Computed values

## Ba2Ag3InGa4 [#115]
DFT-r2SCAN results
formation enthalpy: -0.35 eV atom⁻¹

## NbRuGe [#62]
DFT-r2SCAN results
σ_abs/V for a small spherical nanoparticle in water at λ = 400–700 nm: 11 μm²/μm³
σ_abs/V for a small spherical nanoparticle in water at λ = 700–1350 nm: 3.7 μm²/μm³